LDA gives SbS2 (C2/m) (initialized in the C2 phase) (remark: doubtful: it includes the strain energy of another functional's geometry) a ΔE relative to C2/m of 0.90 meV atom⁻¹.